First-principles data

Q: What does DFT-HSE06 give for WAu5 (space group R32) (remark: doubtful: the cells may be in different spin or electronic states, so their differences needn't come from the stated change)?
A: The DOS within ~0.2 eV of EF is 0.599 states/eV per atom.